Calculated properties

Within GGA-PBE, Bi2P2Te2S (P2/m) (remark: doubtful: it includes the strain energy of another functional's geometry) is found to have a mixing energy relative to Bi2P2Te3 and Bi2P2S3 in the R-3m structure of 4.224 meV per atom.